Q: What does r²SCAN give for Si:Se (Fd-3m, [Se] = 3.9×10²⁰ cm⁻³, 0.781% of Si sites) (neutral dopants on a regular lattice, r2SCAN cell of the dopant-free crystal) (remark: not checked against measurements)?
A: The calculated change in E<sub>g</sub> due only to the lattice strain from the dopants is 0.002 eV.

Task: estimate the r²SCAN result for Si:Ti (Fd-3m, [Ti] = 3.9×10²⁰ cm⁻³, 0.781% of Si sites) (neutral dopants on a regular lattice, r2SCAN cell of the dopant-free crystal) (remark: not checked against measurements).
Answer: calculated change in E<sub>g</sub> due only to the lattice strain from the dopants 0.006 eV